Relaxed structures from a DFT study of these cases:
- HfCl4 adsorbed on a full inhibitor layer of aniline (bound by aniline → C6H6N* + ½ H2; 4.0 per nm²) on Ru(0001), with a quarter layer of O in hcp hollows (2×2)
- the reaction HfCl4 → HfCl3* + Cl* at a full inhibitor layer of aniline (bound by aniline → C6H6N* + ½ H2; 4.0 per nm²) on Ru(0001), with a quarter layer of O in hcp hollows (2×2)
- HfCl4 adsorbed on a full inhibitor layer of aniline (bound by aniline → C6H6N* + ½ H2; 4.0 per nm²), less one molecule per cell, on Ru(0001), with a quarter layer of O in hcp hollows (2×2)
- the reaction HfCl4 → HfCl3* + Cl* at a full inhibitor layer of aniline (bound by aniline → C6H6N* + ½ H2; 4.0 per nm²), less one molecule per cell, on Ru(0001), with a quarter layer of O in hcp hollows (2×2)

They can include metastable forms and reference structures, such as a clean host or a free molecule. Learned potentials proposed many of the starting structures, and made any amorphous part.

A slab (C42Cl4H42HfN7O7Ru112), relaxed in r2SCAN+rVV10 with the first 56 atoms held:
215
Lattice="14.2712 0 0 -7.1356 12.3592 0 0 0 30" pbc="T T F"
Ru 4.077 0.589 6
Ru 11.213 0.589 6
Ru -0.51 1.471 6
Ru 6.626 1.471 6
Ru 2.039 2.354 6
Ru 9.174 2.354 6
Ru 4.587 3.237 6
Ru 11.723 3.237 6
Ru 0 4.12 6
Ru 7.136 4.12 6
Ru 2.548 5.003 6
Ru 9.684 5.003 6
Ru -2.039 5.885 6
Ru 5.097 5.885 6
Ru 0.51 6.768 6
Ru 7.645 6.768 6
Ru -4.078 7.651 6
Ru 3.058 7.651 6
Ru -1.529 8.534 6
Ru 5.607 8.534 6
Ru 1.019 9.417 6
Ru 8.155 9.417 6
Ru -3.568 10.299 6
Ru 3.568 10.299 6
Ru -1.019 11.182 6
Ru 6.116 11.182 6
Ru -5.606 12.065 6
Ru 1.529 12.065 6
Ru 5.606 0.294 8.126
Ru 12.742 0.294 8.126
Ru 1.019 1.177 8.126
Ru 8.155 1.177 8.126
Ru 3.568 2.06 8.126
Ru 10.703 2.06 8.126
Ru -1.019 2.943 8.126
Ru 6.116 2.943 8.126
Ru 1.529 3.826 8.126
Ru 8.665 3.826 8.126
Ru 4.078 4.708 8.126
Ru 11.213 4.708 8.126
Ru -0.51 5.591 8.126
Ru 6.626 5.591 8.126
Ru 2.039 6.474 8.126
Ru 9.174 6.474 8.126
Ru -2.549 7.357 8.126
Ru 4.587 7.357 8.126
Ru 0 8.239 8.126
Ru 7.136 8.239 8.126
Ru -4.587 9.122 8.126
Ru 2.548 9.122 8.126
Ru -2.039 10.005 8.126
Ru 5.097 10.005 8.126
Ru 0.51 10.888 8.126
Ru 7.645 10.888 8.126
Ru -4.077 11.771 8.126
Ru 3.058 11.771 8.126
Ru 4.089 0.598 10.244
Ru 9.175 2.356 10.244
Ru 11.709 3.213 10.247
Ru 9.667 4.997 10.245
Ru -2.022 5.895 10.247
Ru 5.099 5.896 10.212
Ru 7.642 6.742 10.241
Ru -4.074 7.658 10.25
Ru -1.524 8.53 10.245
Ru 8.169 9.436 10.248
Ru -3.569 10.286 10.233
Ru 3.587 10.261 10.233
Ru 6.129 11.187 10.244
Ru 11.234 0.617 10.266
Ru 6.632 1.45 10.273
Ru -0.523 1.472 10.253
Ru 2.067 2.385 10.279
Ru 4.57 3.229 10.261
Ru 0.003 4.129 10.253
Ru 7.154 4.146 10.279
Ru 2.532 4.987 10.259
Ru 0.502 6.762 10.271
Ru 3.071 7.67 10.27
Ru 5.599 8.54 10.258
Ru 1.031 9.404 10.265
Ru -1.021 11.185 10.276
Ru -5.615 12.046 10.255
Ru 1.512 12.077 10.254
Ru 9.211 6.501 12.25
Ru 8.138 1.145 12.348
Ru 1.037 1.168 12.303
Ru -1.047 2.94 12.278
Ru 6.115 2.952 12.307
Ru 4.083 4.739 12.261
Ru 11.192 4.742 12.259
Ru 2.07 6.493 12.342
Ru -2.538 7.332 12.282
Ru 4.595 7.396 12.328
Ru -0.042 8.197 12.322
Ru 7.189 8.218 12.307
Ru -4.612 9.185 12.309
Ru -2.077 9.972 12.337
Ru 3.082 11.72 12.265
Ru -4.075 11.771 12.253
Ru 5.672 0.29 12.371
Ru 12.727 0.418 12.419
Ru 10.789 2.035 12.407
Ru 3.537 2.172 12.42
Ru 1.635 3.815 12.431
Ru 8.65 3.937 12.386
Ru -0.535 5.649 12.355
Ru 6.718 5.577 12.431
Ru 2.655 9.114 12.418
Ru 5.071 9.981 12.401
Ru 7.761 10.861 12.398
Ru 0.492 10.953 12.356
O 4.055 0.569 13.51
O 9.174 2.376 13.502
O -0.031 4.106 13.507
O 0.995 9.375 13.514
O 6.176 11.21 13.535
O 5.05 5.917 13.579
N 3.572 10.412 13.725
H 0.31 1.597 13.977
H 6.563 8.619 13.976
N 11.719 1.384 14.148
N 2.651 3.074 14.134
H 5.508 3.52 14.109
N 7.84 4.902 14.089
N -5.376 10.118 14.079
H 11.258 4.055 14.337
O -2.116 9.932 14.329
Cl -0.037 12.289 14.324
Cl -1.242 7.021 14.363
H 11.291 0.534 14.519
H 8.455 5.593 14.519
H -4.76 10.796 14.529
H 3.22 3.767 14.619
N 2.047 6.768 14.633
H 2.744 7.513 14.62
C 1.11 1.273 14.716
H 1.142 7.225 14.728
C 7.404 8.305 14.694
C 6.262 3.221 14.874
C 8.372 9.267 15.045
C 2.113 2.188 15.074
C 7.388 4.025 15.085
C 3.658 10.528 15.112
C 11.671 3.601 15.245
H 2.214 12.118 15.242
C 11.938 2.232 15.266
H 6.25 6.634 15.348
H 5.115 8.975 15.329
H 7.041 11.978 15.343
C 0.684 0.312 15.636
H 5.041 1.624 15.62
C 6.998 7.359 15.639
C 5.896 2.261 15.813
C 2.269 5.952 15.793
H 4.377 6.298 15.771
H 0.963 9.548 15.786
C 4.555 9.74 15.846
C 2.909 11.499 15.796
H 0.198 5.413 16.045
Hf -1.731 9.635 16.128
C 8.116 3.883 16.27
H -2.682 5.443 16.329
C 3.555 5.862 16.321
C 2.619 2.159 16.372
C -2.457 4.385 16.377
H 9.001 4.49 16.428
C 8.837 9.305 16.362
H 12.508 0.599 16.533
C 12.331 1.664 16.484
C 1.195 5.378 16.468
N 0.257 9.563 16.516
H 3.382 2.871 16.653
H -4.726 10.075 16.651
C 1.203 0.288 16.919
C 7.517 7.366 16.925
C 6.63 2.116 16.983
H 2.49 8.218 17.076
C 7.732 2.938 17.209
C 4.745 9.958 17.2
C 3.068 11.676 17.164
C 2.15 1.237 17.291
C 8.415 8.367 17.29
Cl -2.549 11.557 17.251
Cl -2.614 7.802 17.375
C 12.471 2.443 17.622
C -2.057 3.81 17.578
C 3.757 5.27 17.561
H 7.201 6.618 17.642
H -6.287 11.911 17.631
H 9.604 0.065 17.67
H 6.346 1.359 17.704
C 1.408 4.799 17.712
H 5.464 9.348 17.735
C 0.753 9.253 17.788
C 4 10.926 17.869
H 4.761 5.22 17.97
C 1.928 8.514 17.952
H 8.314 2.831 18.118
H 0.564 4.375 18.242
H 2.547 1.246 18.299
C 2.678 4.763 18.275
H 8.81 8.406 18.297
H 12.776 1.971 18.55
H -1.959 4.426 18.464
C 0.067 9.662 18.941
H -0.82 10.278 18.852
H 4.127 11.075 18.934
C 2.394 8.184 19.213
H 2.828 4.324 19.254
H 3.315 7.618 19.303
C 0.528 9.31 20.202
C 1.694 8.569 20.351
H -0.025 9.635 21.076
H 2.056 8.303 21.337

A slab (C42Cl4H42HfN7O7Ru112), relaxed in r2SCAN+rVV10 with the first 56 atoms held:
215
Lattice="14.2712 0 0 -7.1356 12.3592 0 0 0 30" pbc="T T F"
Ru 4.077 0.589 6
Ru 11.213 0.589 6
Ru -0.51 1.471 6
Ru 6.626 1.471 6
Ru 2.039 2.354 6
Ru 9.174 2.354 6
Ru 4.587 3.237 6
Ru 11.723 3.237 6
Ru 0 4.12 6
Ru 7.136 4.12 6
Ru 2.548 5.003 6
Ru 9.684 5.003 6
Ru -2.039 5.885 6
Ru 5.097 5.885 6
Ru 0.51 6.768 6
Ru 7.645 6.768 6
Ru -4.078 7.651 6
Ru 3.058 7.651 6
Ru -1.529 8.534 6
Ru 5.607 8.534 6
Ru 1.019 9.417 6
Ru 8.155 9.417 6
Ru -3.568 10.299 6
Ru 3.568 10.299 6
Ru -1.019 11.182 6
Ru 6.116 11.182 6
Ru -5.606 12.065 6
Ru 1.529 12.065 6
Ru 5.606 0.294 8.126
Ru 12.742 0.294 8.126
Ru 1.019 1.177 8.126
Ru 8.155 1.177 8.126
Ru 3.568 2.06 8.126
Ru 10.703 2.06 8.126
Ru -1.019 2.943 8.126
Ru 6.116 2.943 8.126
Ru 1.529 3.826 8.126
Ru 8.665 3.826 8.126
Ru 4.078 4.708 8.126
Ru 11.213 4.708 8.126
Ru -0.51 5.591 8.126
Ru 6.626 5.591 8.126
Ru 2.039 6.474 8.126
Ru 9.174 6.474 8.126
Ru -2.549 7.357 8.126
Ru 4.587 7.357 8.126
Ru 0 8.239 8.126
Ru 7.136 8.239 8.126
Ru -4.587 9.122 8.126
Ru 2.548 9.122 8.126
Ru -2.039 10.005 8.126
Ru 5.097 10.005 8.126
Ru 0.51 10.888 8.126
Ru 7.645 10.888 8.126
Ru -4.077 11.771 8.126
Ru 3.058 11.771 8.126
Ru 4.084 0.58 10.237
Ru 9.183 2.343 10.22
Ru 0.008 4.116 10.221
Ru 9.656 4.98 10.235
Ru -2.033 5.912 10.227
Ru 5.099 5.887 10.226
Ru 0.519 6.792 10.241
Ru 5.575 8.535 10.248
Ru 1.034 9.399 10.223
Ru 8.186 9.417 10.241
Ru 3.563 10.279 10.227
Ru -5.59 12.053 10.249
Ru 11.223 0.604 10.258
Ru 6.647 1.442 10.258
Ru -0.512 1.509 10.275
Ru 2.038 2.373 10.305
Ru 4.571 3.218 10.254
Ru 11.738 3.193 10.264
Ru 7.155 4.147 10.266
Ru 2.533 4.975 10.258
Ru 7.622 6.752 10.26
Ru -4.078 7.656 10.251
Ru 3.073 7.675 10.274
Ru -1.52 8.509 10.272
Ru -3.589 10.275 10.305
Ru -1.002 11.196 10.259
Ru 6.103 11.166 10.268
Ru 1.524 12.071 10.255
Ru 11.212 4.732 12.242
Ru -0.495 5.598 12.222
Ru 5.747 0.275 12.323
Ru 12.758 0.304 12.31
Ru 0.998 1.119 12.296
Ru 8.125 1.093 12.342
Ru 6.137 2.924 12.293
Ru 4.085 4.718 12.253
Ru 9.174 6.446 12.251
Ru 2.075 6.476 12.345
Ru 4.581 7.357 12.337
Ru 7.082 8.313 12.269
Ru -2.013 10.025 12.305
Ru 7.647 10.847 12.261
Ru 0.487 10.972 12.347
Ru 3.081 11.759 12.283
Ru 10.793 2.057 12.412
Ru 3.539 2.161 12.42
Ru -1.084 2.926 12.447
Ru 8.649 3.913 12.377
Ru -2.411 7.328 12.4
Ru -0.039 8.167 12.388
Ru 2.608 9.113 12.4
Ru -4.134 11.732 12.372
Ru 1.628 3.809 12.468
Ru 6.726 5.578 12.463
Ru -4.65 9.149 12.545
Ru 5.102 9.966 12.462
O 4.21 0.587 13.469
O 9.146 2.302 13.501
O -4.042 7.478 13.516
O 0.981 9.433 13.527
O -0.006 4.249 13.571
O 5.061 5.877 13.577
N 3.49 10.423 13.683
O 6.618 9.641 13.872
H -2.792 9.822 13.968
N 11.949 2.519 14.115
H 5.528 3.319 14.083
N 7.821 4.803 14.109
H -2.526 5.255 14.107
N -1.187 7.646 14.124
N 2.722 3.245 14.182
H 3.459 3.925 14.377
Cl -5.469 12.348 14.359
H 12.215 1.63 14.524
H 8.454 5.453 14.571
H 0.889 5.901 14.574
H -0.929 6.783 14.596
C 6.36 2.966 14.748
N 1.751 6.439 14.653
H 1.485 7.426 14.705
H 7.416 7.473 14.679
N -5.083 9.472 14.812
C -1.977 9.854 14.76
H 9.842 0.244 15.021
H 0.213 2.499 14.982
C 7.426 3.828 15.027
C 3.125 10.487 15.032
Cl 5.777 12.212 15.048
C 11.528 4.742 15.062
C -1.326 8.657 15.081
H -4.302 10.039 15.132
C 11.645 3.36 15.19
H 3.46 8.416 15.329
H 5.267 1.236 15.353
C 2.272 2.858 15.474
H 4.365 6.522 15.473
H -2.715 11.734 15.468
C 6.097 1.884 15.589
C 7.966 7.519 15.613
Hf 7.357 10.405 15.606
C 2.708 11.692 15.613
C -2.127 10.858 15.715
C 0.951 2.518 15.77
C 9.016 8.438 15.759
C 3.099 9.322 15.794
C 2.317 6.09 15.949
H -3.043 6.625 16.032
C 8.182 3.623 16.184
C -2.949 5.554 16.166
H 4.218 3.203 16.314
C 3.662 6.258 16.252
H 9.014 4.282 16.394
C -0.783 8.512 16.361
C 11.503 2.799 16.468
C 3.204 2.888 16.519
H 6.786 5.991 16.513
H 11.553 1.722 16.58
H -0.249 7.604 16.621
C 6.857 1.683 16.727
H 0.39 5.478 16.689
C 7.604 6.683 16.661
C 1.426 5.684 16.944
C 2.309 11.71 16.939
C 7.885 2.574 17.032
C -4.559 8.457 16.985
C -1.604 10.694 16.989
C 0.59 2.208 17.073
H -3.755 9.169 17.12
C 2.667 9.34 17.108
Cl 5.927 9.475 17.245
H -0.434 1.927 17.282
C -0.925 9.519 17.302
H 9.146 0.29 17.384
H 6.653 0.841 17.374
C 11.256 4.992 17.438
Cl -5.58 11.421 17.365
C 11.337 3.611 17.578
C 4.086 6.112 17.571
H 2.669 8.423 17.686
C 2.282 10.54 17.691
H -1.77 11.452 17.743
C 2.84 2.555 17.811
H 5.123 6.303 17.817
H 8.481 2.438 17.927
C 8.261 6.749 17.877
C 9.324 7.639 18.027
C 1.524 2.217 18.098
C 1.859 5.533 18.252
H -3.146 5.628 18.304
H -0.509 9.378 18.292
H 3.587 2.584 18.596
H 11.271 3.158 18.561
C 3.19 5.773 18.574
H 7.955 6.112 18.699
H 1.969 10.567 18.728
H 1.154 5.221 19.013
H -4.425 7.709 18.974
H 1.232 1.944 19.105
H 3.531 5.677 19.598

A slab (C36Cl4H36HfN6O7Ru112), relaxed in r2SCAN+rVV10 with the first 56 atoms held:
202
Lattice="14.2712 0 0 -7.1356 12.3592 0 0 0 27.5" pbc="T T F"
Ru 4.077 0.589 6
Ru 11.213 0.589 6
Ru -0.51 1.471 6
Ru 6.626 1.471 6
Ru 2.039 2.354 6
Ru 9.174 2.354 6
Ru 4.587 3.237 6
Ru 11.723 3.237 6
Ru 0 4.12 6
Ru 7.136 4.12 6
Ru 2.548 5.003 6
Ru 9.684 5.003 6
Ru -2.039 5.885 6
Ru 5.097 5.885 6
Ru 0.51 6.768 6
Ru 7.645 6.768 6
Ru -4.078 7.651 6
Ru 3.058 7.651 6
Ru -1.529 8.534 6
Ru 5.607 8.534 6
Ru 1.019 9.417 6
Ru 8.155 9.417 6
Ru -3.568 10.299 6
Ru 3.568 10.299 6
Ru -1.019 11.182 6
Ru 6.116 11.182 6
Ru -5.606 12.065 6
Ru 1.529 12.065 6
Ru 5.606 0.294 8.126
Ru 12.742 0.294 8.126
Ru 1.019 1.177 8.126
Ru 8.155 1.177 8.126
Ru 3.568 2.06 8.126
Ru 10.703 2.06 8.126
Ru -1.019 2.943 8.126
Ru 6.116 2.943 8.126
Ru 1.529 3.826 8.126
Ru 8.665 3.826 8.126
Ru 4.078 4.708 8.126
Ru 11.213 4.708 8.126
Ru -0.51 5.591 8.126
Ru 6.626 5.591 8.126
Ru 2.039 6.474 8.126
Ru 9.174 6.474 8.126
Ru -2.549 7.357 8.126
Ru 4.587 7.357 8.126
Ru 0 8.239 8.126
Ru 7.136 8.239 8.126
Ru -4.587 9.122 8.126
Ru 2.548 9.122 8.126
Ru -2.039 10.005 8.126
Ru 5.097 10.005 8.126
Ru 0.51 10.888 8.126
Ru 7.645 10.888 8.126
Ru -4.077 11.771 8.126
Ru 3.058 11.771 8.126
Ru 4.092 0.581 10.226
Ru -0.513 1.508 10.249
Ru 9.172 2.345 10.224
Ru 0.012 4.116 10.239
Ru -2.04 5.9 10.247
Ru 5.1 5.881 10.215
Ru 0.507 6.785 10.246
Ru -4.076 7.641 10.228
Ru 1.022 9.403 10.234
Ru 3.579 10.276 10.246
Ru 6.127 11.178 10.232
Ru 11.191 0.608 10.256
Ru 6.634 1.442 10.265
Ru 2.061 2.379 10.284
Ru 4.575 3.219 10.262
Ru 11.726 3.192 10.265
Ru 7.148 4.14 10.252
Ru 2.538 4.983 10.267
Ru 9.659 5.002 10.256
Ru 7.65 6.741 10.262
Ru 3.065 7.665 10.263
Ru -1.524 8.499 10.27
Ru 5.585 8.558 10.268
Ru 8.174 9.445 10.27
Ru -3.586 10.278 10.253
Ru -1.002 11.202 10.265
Ru -5.611 12.04 10.26
Ru 1.518 12.073 10.265
Ru 12.744 0.308 12.259
Ru 8.131 1.111 12.348
Ru 1.014 1.156 12.305
Ru 6.149 2.95 12.299
Ru 8.628 3.897 12.317
Ru 4.072 4.708 12.28
Ru 11.203 4.704 12.29
Ru -0.499 5.58 12.255
Ru 6.726 5.577 12.344
Ru 9.111 6.401 12.333
Ru 2.056 6.499 12.343
Ru 4.573 7.405 12.313
Ru 7.132 8.22 12.302
Ru -2.025 10.022 12.288
Ru 0.476 10.971 12.349
Ru -4.071 11.757 12.274
Ru 5.723 0.271 12.363
Ru 3.563 2.128 12.398
Ru -1.098 2.875 12.401
Ru -2.454 7.322 12.392
Ru -0.081 8.143 12.372
Ru 2.611 9.123 12.383
Ru -4.621 9.207 12.382
Ru 5.043 9.98 12.429
Ru 7.753 10.866 12.434
Ru 3.051 11.755 12.356
Ru 10.787 2.029 12.481
Ru 1.655 3.792 12.46
O 4.143 0.518 13.518
O -0.005 4.16 13.53
O 5.108 5.9 13.507
O -4.112 7.594 13.484
O 0.942 9.413 13.488
O 6.139 11.276 13.546
O 9.07 2.379 13.738
N 3.54 10.317 13.743
H 10.381 4.535 14.011
H 6.5 8.498 14.036
H -2.796 9.743 14.031
H 0.353 1.756 14.114
N 12.068 2.383 14.132
N 2.731 3.001 14.136
N -1.219 7.535 14.111
N -5.5 10.095 14.134
H -1.017 6.626 14.529
H 12.329 1.525 14.613
H 3.388 3.626 14.603
N 1.986 6.89 14.592
H 2.51 7.764 14.638
H -4.938 10.799 14.61
Cl 6.21 3.201 14.75
H 1.012 7.166 14.688
C 7.359 8.198 14.726
C 1.093 1.343 14.837
C 11.204 4.567 14.782
C -2.116 9.652 14.913
C 2.284 2.042 15.054
C 11.935 3.409 15.077
C -1.426 8.46 15.143
C 8.335 9.149 15.066
C 3.533 10.147 15.137
H 6.317 6.42 15.319
H 5.663 9.973 15.284
H 1.403 10.397 15.379
H 10.484 6.462 15.479
Hf 8.371 2.041 15.591
C 7.065 7.151 15.602
H 6.853 12.219 15.565
C 0.653 0.378 15.747
H 0.539 4.948 15.735
C -3.181 5.596 15.718
C 2.375 6.073 15.699
H -2.841 11.495 15.72
C 4.735 9.939 15.829
H 4.28 7.035 15.882
C 2.337 10.176 15.874
C -2.317 10.569 15.932
C 3.06 1.722 16.176
C 1.491 5.133 16.221
Cl 10.304 0.87 16.282
H 4.01 2.222 16.322
C -1.708 3.308 16.323
C 3.618 6.277 16.285
C 8.953 9.06 16.318
Cl 6.934 0.401 16.44
C -0.932 8.209 16.426
H -1.139 2.415 16.558
H -0.38 7.295 16.622
H -4.56 9.783 16.586
C 7.703 7.061 16.829
C 1.406 0.099 16.877
C -2.564 5.478 16.952
C 2.615 0.771 17.078
Cl 8.56 3.744 17.182
C 8.632 8.033 17.191
C 4.741 9.724 17.199
C 2.356 9.95 17.241
C -1.867 10.287 17.217
C -1.834 4.328 17.25
C 1.856 4.413 17.351
C 3.982 5.537 17.402
H 7.477 6.242 17.497
C -1.177 9.106 17.457
H -6.078 11.724 17.593
H -2.676 6.264 17.688
H 5.689 9.556 17.7
H 1.171 3.677 17.754
H 1.421 9.991 17.786
H 3.22 0.547 17.949
C 3.099 4.611 17.945
H 4.952 5.701 17.856
C 3.55 9.715 17.914
H -2.033 10.997 18.018
H -1.365 4.224 18.222
H 9.127 7.981 18.155
H -0.813 8.881 18.453
H 3.381 4.037 18.819
H 3.552 9.544 18.984

A slab (C36Cl4H36HfN6O7Ru112), relaxed in r2SCAN+rVV10 with the first 56 atoms held:
202
Lattice="14.2712 0 0 -7.1356 12.3592 0 0 0 27.5" pbc="T T F"
Ru 4.077 0.589 6
Ru 11.213 0.589 6
Ru -0.51 1.471 6
Ru 6.626 1.471 6
Ru 2.039 2.354 6
Ru 9.174 2.354 6
Ru 4.587 3.237 6
Ru 11.723 3.237 6
Ru 0 4.12 6
Ru 7.136 4.12 6
Ru 2.548 5.003 6
Ru 9.684 5.003 6
Ru -2.039 5.885 6
Ru 5.097 5.885 6
Ru 0.51 6.768 6
Ru 7.645 6.768 6
Ru -4.078 7.651 6
Ru 3.058 7.651 6
Ru -1.529 8.534 6
Ru 5.607 8.534 6
Ru 1.019 9.417 6
Ru 8.155 9.417 6
Ru -3.568 10.299 6
Ru 3.568 10.299 6
Ru -1.019 11.182 6
Ru 6.116 11.182 6
Ru -5.606 12.065 6
Ru 1.529 12.065 6
Ru 5.606 0.294 8.126
Ru 12.742 0.294 8.126
Ru 1.019 1.177 8.126
Ru 8.155 1.177 8.126
Ru 3.568 2.06 8.126
Ru 10.703 2.06 8.126
Ru -1.019 2.943 8.126
Ru 6.116 2.943 8.126
Ru 1.529 3.826 8.126
Ru 8.665 3.826 8.126
Ru 4.078 4.708 8.126
Ru 11.213 4.708 8.126
Ru -0.51 5.591 8.126
Ru 6.626 5.591 8.126
Ru 2.039 6.474 8.126
Ru 9.174 6.474 8.126
Ru -2.549 7.357 8.126
Ru 4.587 7.357 8.126
Ru 0 8.239 8.126
Ru 7.136 8.239 8.126
Ru -4.587 9.122 8.126
Ru 2.548 9.122 8.126
Ru -2.039 10.005 8.126
Ru 5.097 10.005 8.126
Ru 0.51 10.888 8.126
Ru 7.645 10.888 8.126
Ru -4.077 11.771 8.126
Ru 3.058 11.771 8.126
Ru 4.092 0.582 10.225
Ru -0.512 1.508 10.249
Ru 9.172 2.345 10.225
Ru 0.011 4.116 10.239
Ru -2.04 5.901 10.248
Ru 5.1 5.881 10.215
Ru 0.508 6.786 10.246
Ru -4.077 7.642 10.228
Ru 1.022 9.404 10.234
Ru 3.58 10.275 10.247
Ru 6.127 11.178 10.232
Ru 11.191 0.608 10.255
Ru 6.635 1.441 10.265
Ru 2.061 2.38 10.284
Ru 4.575 3.219 10.262
Ru 11.726 3.192 10.265
Ru 7.148 4.14 10.252
Ru 2.538 4.983 10.267
Ru 9.66 5.002 10.256
Ru 7.65 6.74 10.261
Ru 3.064 7.666 10.263
Ru -1.524 8.499 10.272
Ru 5.585 8.558 10.267
Ru 8.174 9.445 10.27
Ru -3.586 10.278 10.255
Ru -1.002 11.202 10.267
Ru -5.611 12.04 10.26
Ru 1.519 12.073 10.265
Ru 12.744 0.309 12.26
Ru 8.133 1.111 12.348
Ru 1.014 1.157 12.305
Ru 6.15 2.95 12.3
Ru 8.628 3.898 12.316
Ru 4.072 4.709 12.279
Ru 11.203 4.704 12.29
Ru -0.499 5.58 12.255
Ru 6.724 5.578 12.343
Ru 9.111 6.401 12.332
Ru 2.056 6.499 12.343
Ru 4.573 7.405 12.313
Ru 7.133 8.22 12.301
Ru -2.024 10.022 12.289
Ru 0.476 10.975 12.35
Ru -4.071 11.758 12.274
Ru 5.722 0.271 12.363
Ru 3.562 2.129 12.398
Ru -1.098 2.875 12.401
Ru -2.455 7.322 12.392
Ru -0.081 8.143 12.374
Ru 2.61 9.123 12.384
Ru -4.621 9.207 12.382
Ru 5.043 9.979 12.43
Ru 7.752 10.867 12.433
Ru 3.051 11.754 12.357
Ru 10.786 2.029 12.48
Ru 1.654 3.793 12.46
O 4.144 0.519 13.519
O -0.006 4.16 13.53
O 5.106 5.9 13.507
O -4.113 7.594 13.483
O 0.94 9.416 13.489
O 6.138 11.276 13.546
O 9.073 2.382 13.738
N 3.541 10.315 13.743
H 10.378 4.534 14.011
H 6.495 8.496 14.03
H -2.803 9.736 14.037
H 0.353 1.755 14.115
N 12.068 2.384 14.131
N 2.73 3.003 14.136
N -1.22 7.534 14.111
N -5.502 10.094 14.133
H -1.016 6.624 14.527
H 12.329 1.525 14.612
H 3.387 3.628 14.602
N 1.988 6.89 14.593
H 2.514 7.763 14.64
H -4.942 10.798 14.611
H 1.015 7.169 14.689
C 7.358 8.194 14.717
C 1.093 1.344 14.838
Cl 6.213 3.207 14.751
C 11.2 4.565 14.783
C -2.125 9.646 14.919
C 2.284 2.044 15.054
C 11.933 3.409 15.076
C -1.429 8.456 15.145
C 8.332 9.146 15.062
C 3.534 10.145 15.138
H 6.317 6.414 15.306
H 5.665 9.969 15.284
H 1.406 10.398 15.379
H 10.476 6.458 15.483
Hf 8.373 2.035 15.585
C 7.063 7.145 15.592
H 6.855 12.219 15.568
C 0.655 0.379 15.749
H 0.534 4.954 15.738
C -3.187 5.593 15.72
C 2.374 6.071 15.701
H -2.855 11.483 15.731
C 4.736 9.936 15.829
H 4.284 7.025 15.881
C 2.338 10.176 15.875
C -2.328 10.559 15.941
C 3.061 1.725 16.175
C 1.488 5.135 16.224
Cl 10.306 0.87 16.284
H 4.011 2.226 16.321
C -1.709 3.308 16.322
C 3.619 6.27 16.285
C 8.947 9.055 16.316
Cl 6.939 0.363 16.373
C -0.932 8.204 16.427
H -1.138 2.416 16.556
H -0.377 7.291 16.62
H -4.568 9.779 16.587
C 7.701 7.052 16.819
C 1.41 0.1 16.877
C -2.57 5.475 16.954
C 2.618 0.773 17.077
Cl 8.54 3.72 17.199
C 8.626 8.025 17.186
C 4.743 9.723 17.199
C 2.358 9.951 17.242
C -1.875 10.277 17.224
C -1.837 4.326 17.251
C 1.851 4.414 17.353
C 3.981 5.529 17.401
H 7.475 6.23 17.484
C -1.178 9.098 17.46
H -6.073 11.725 17.594
H -2.683 6.26 17.691
H 5.69 9.554 17.7
H 1.163 3.68 17.757
H 1.422 9.994 17.786
H 3.224 0.55 17.949
C 3.095 4.606 17.945
H 4.953 5.688 17.854
C 3.552 9.715 17.915
H -2.04 10.985 18.026
H -1.367 4.222 18.222
H 9.118 7.973 18.151
H -0.809 8.874 18.454
H 3.376 4.03 18.818
H 3.554 9.544 18.984
